DFT results

| formula | system | method | remark | result |
|---|---|---|---|---|
| Si(111) with a full top-site H termination (one H per top Si atom) after adsorbing 6.9 H per nm² | reaction 1/2 H2(g) → H(surface), periodic surface cell, 1.15 nm² in area | rev-vdW-DF2//r²SCAN+rVV10 | r2SCAN+rVV10 missed its lab check on metals; a rebuilt layer, which a real surface needn't reach | integral reaction energy at this coverage, averaged from zero coverage 0.14 eV; average ΔE of reaction over the coverage range from 5.2 per nm² to the present coverage 0.24 eV |
| initially bare amorphous HfO2, after adsorbing 15.1 HCl per nm² | reaction HCl(g) → HCl(surface, split or whole), 1.20 nm² cell | rev-vdW-DF2//r²SCAN+rVV10 | not checked against measurements; a rebuilt layer, which a real surface needn't reach; one patch of a glass that a learned potential made | integral reaction energy at this coverage, averaged from zero coverage -0.90 eV; average ΔE of reaction over the coverage range from 10.0 per nm² to the present coverage -0.67 eV |
| aluminum (111) surface, bare before adsorption, with 4.8 × 10¹⁴ Br atoms/cm² adsorbed | reaction Br(g) → Br(surface), periodic surface cell, 0.83 nm² in area | r²SCAN+rVV10 | this method missed its lab check; a rebuilt layer, which a real surface needn't reach | integral reaction energy at this coverage, averaged from zero coverage -3.06 eV |
| copper (111) surface, bare before adsorption, with 1.5 × 10¹⁴ S atoms/cm² adsorbed | reaction 1/2 S2(g) → S(surface), periodic surface cell, 0.66 nm² in area | RPBE//r²SCAN+rVV10 | r2SCAN+rVV10 missed its lab check | integral reaction energy at this coverage, averaged from zero coverage -1.48 eV |